r²SCAN+SOC run on TaPt9Ga2 (P4/mmm), neutral Ga vacancy, 24-atom cell, from the pure elements (remark: doubtful: it includes the strain energy of another functional's geometry) finished: formation energy E_f = 2.38 eV
DFT-HSE06 run on PdNiAu6 (I4/mmm), (100) surface, 10.1 Å film (remark: doubtful: it includes the strain energy of another functional's geometry) finished: surface energy per unit area = 1.13 J/m2
DFT-r2SCAN run on SnSe3 (P21/m), (010) surface, 8.2 Å film finished: electron affinity = 4.85 eV
DFT-r2SCAN run on MgCdZn4O6 (P3, no. 143), neutral Cd-on-Zn antisite defect (site 2 of 2), 36-atom cell, from the pure elements finished: formation energy E_f = 1.35 eV
DFT-HSE06 run on α-lead(IV) oxide, (010) surface plane, 5.9 Å film finished: calculated energy gap = 1.52 eV [observed: bulk PbO2 (β, P42/mnm): optical gap 1.7 eV]
HISS run on strontium dioxide (SrO2) (Immm, no. 71), (001) surface plane, 9.7 Å film finished: electron affinity = 0.64 eV
DFT-HSE06 run on delafossite CuAlO2 (R-3m), As substituting for Al, 1 in 7 (remark: doubtful: it includes the strain energy of another functional's geometry) finished: substitutional energy = 7.34 eV
DFT-r2SCAN run on Mo2P3 (P-6m2, no. 187) finished: unit-cell parameter a = 3.311 Å, c lattice constant = 8.203 Å
DFT-HSE06 run on trizinc diantimonide (Zn3Sb2) (P-1, no. 2), (100) surface plane, 8.4 Å film finished: E_vac − E_VBM = 4.64 eV
DFT (LDA) run on Zr3Ni4Ge2Si2 (C2/m, no. 12) finished: electronic density of states near the Fermi level (within about 0.4 eV) = 0.419 states/eV per atom
DFT-HSE06 run on ScHfZn2, slab cut parallel to the (110) plane, about 9 Å thick, with Y for the outermost Hf finished: electronic density of states near the Fermi level (within about 0.2 eV) = 0.770 states/eV per atom
WC run on Fe3Al2Si3 (P-1, no. 2), Al-site Pd (13-fold site), 1 in 8 finished: calculated occupied-unoccupied gap = 0.000 eV
LAK run on Ca2Ta2O7 (Fd-3m), Bi substituting for Ta, 1 in 8 (remark: doubtful: it includes the strain energy of another functional's geometry) finished: substitutional energy = 8.59 eV
r²SCAN+D3(BJ) run on BiRhBr6 (C2, no. 5), nanosheet, 2 layers finished: energy of cleavage = 0.19 J/m2
r²SCAN+rVV10 run on TiVPt3Si5 (P3m1, no. 156), Pt-site Fe (site 3 of 3), 1 in 9 (remark: doubtful: it includes the strain energy of another functional's geometry) finished: substitutional energy = 0.36 eV
CHGNet 0.3.0 (machine-learned potential) run on Ta3VO10 (P1) finished: G_VRH = 42.32 GPa, E_VRH = 109.9 GPa, frequency of the highest optical mode at Γ in the computed cell = 906.5 1/cm, energy of mixing ΔE_mix (reference states: Ta2O5 and V2O5, both in space group C2/c) = 6.572 meV per atom, polycrystalline Poisson's ratio ν (Hill average) = 0.298, vL (polycrystal) = 4.459 km/s
PET-OMAD-S (machine-learned potential) run on NbMoSe4, neutral Mo vacancy in a sheet, 36-atom cell, from the pure elements finished: formation energy E_f = 5.20 eV
DFT (LDA) run on KPtF6 (R-3), (11-20) surface, 11.2 Å film finished: calculated energy gap = 0.00 eV
DFT-PBEsol run on V3Ru2 (P4/mmm), (110) surface, 8.4 Å film finished: electronic density of states near the Fermi level (within about 0.2 eV) = 1.094 states/eV per atom
HSE06+D3(BJ) run on 1T-titanium(IV) sulfide, S-site Se, 1 in 18 finished: calculated width of the largest electronic gap close to EF = 0.368 eV, calculated occupied-unoccupied gap = 0.368 eV [observed: undoped TiS2 (CdI2 type, P-3m1): band gap 0.3 eV (single crystal)]
BEEF-vdW run on Mg2BeCd3Te6 (P3m1, no. 156), Te-site Sb (site 3 of 6), 16.7% Sb (remark: doubtful) finished: total magnetic moment per cell = 0.127 Bohr magnetons, largest single-site spin moment (m_max) = 0.043 Bohr magnetons
SevenNet-0 (machine-learned potential) run on Pt3TeS2Se3 (P3m1, no. 156), neutral Se vacancy (site 1 of 3), 36-atom cell, from the pure elements (remark: doubtful: it includes the strain energy of another functional's geometry) finished: formation energy E_f = 0.69 eV
DFT-HSE06 run on YNi4ZnSn2 (R-3m, no. 166), (11-20) surface plane, 10.5 Å film finished: calculated energy gap = 0.00 eV
r²SCANh run on NaPdO6I (P312, no. 149) finished: calculated width of the largest electronic gap close to EF = 2.999 eV, calculated occupied-unoccupied gap = 2.999 eV